DFT results

| Compound | Symmetry | Case | measured | Theory | Electron affinity [eV] |
|---|---|---|---|---|---|
| zinc blende GaN | - | (110) face, 6.4 Å thick film | GaN (P63mc): electron affinity 4.1 eV | HSE06@PBE | 4.01 |
| Cs2GeCl6 | Fm-3m | (111) surface, 22.8 Å film | - | LDA | 4.74 |
| orthorhombic Zr2TiSnN4Cl4 | Fmm2, orthorhombic | 2D form, 1-layer-thick film | - | PBE+D3(BJ) | 5.22 |
| YAlN2 | R3m | (11-20) surface, 6.8 Å film | - | PBEsol | 2.17 |